When CaReN3 (space group Cc) is calculated with DFT-r2SCAN, the mean atomic volume is 21.3 Å3/atom.